Computed values

Calculations on the (110) facet of Cl6Fr2InSc (No. 225) (11.6 Å thick film) with r²SCAN yield a valence band maximum below the vacuum level of 5.74 eV.

With PBEsol, we obtain for the (100) facet of tetragonal CdCu2GeSe4 (11.5 Å thick film) a valence band maximum below the vacuum level of 5.63 eV.

With r²SCAN, we obtain for the (100) surface of SrZnOTe (Cmc21) (10.6 Å film) a valence band maximum below the vacuum level of 5.00 eV.

Calculations on a two-dimensional (2D) nanosheet of Hf3PtS8 (No. 10) (1 monolayer) with optB88-vdW yield a valence band maximum below the vacuum level of 6.61 eV.

Calculations on the (11-20) facet of ordered Cd0.75Hg0.25S0.5Se0.5 (No. 160) (6.3 Å thick film) with HSE12 yield a valence band maximum below the vacuum level of 6.39 eV.

Calculations on the (110) facet of ferroelectric orthorhombic O2Zr (10.9 Å thick film) with LDA yield a valence band maximum below the vacuum level of 6.07 eV.

With LDA, we obtain for the (11-20) facet of α-Ga2O3 (No. 167) (5.0 Å thick film) a valence band maximum below the vacuum level of 7.27 eV.

With HISS, we obtain for a two-dimensional (2D) nanosheet of I2Sr (No. 166) (N = 3 layers) a valence band maximum below the vacuum level of 7.71 eV.

With r²SCAN, we obtain for the (11-20) facet of CaGeO3 (No. 148) (10.3 Å thick film) a valence band maximum below the vacuum level of 6.45 eV.

With HSE12s, we obtain for the (001) facet of BaBr2H4O2 (No. 15) (7.6 Å thick film) a valence band maximum below the vacuum level of 7.33 eV.

Calculations on the (110) facet of GePb4Te5 (No. 79) (14.2 Å thick film) with HSE06 yield a valence band maximum below the vacuum level of 4.80 eV.

Calculations on the (010) facet of imiterite (Ag2HgS2) (No. 14) (3.9 Å thick film) with HSE06 yield a valence band maximum below the vacuum level of 5.83 eV.

Calculations on the (11-20) facet of ordered GeSe0.5Te0.5 (No. 160) (8.2 Å thick film) with r²SCAN yield a valence band maximum below the vacuum level of 5.10 eV.

Calculations on the (110) surface of La3AgO6 (P2/m) (12.7 Å film) with PBEsol yield a valence band maximum below the vacuum level of 5.46 eV.

With r²SCAN+D3(BJ), we obtain for a two-dimensional (2D) nanosheet of ClI2Rh (No. 12) (N = 2 layers) a valence band maximum below the vacuum level of 5.90 eV.

With r²SCAN, we obtain for the (11-20) facet of Cl6LaNa3 (No. 148) (14.0 Å thick film) a valence band maximum below the vacuum level of 7.19 eV.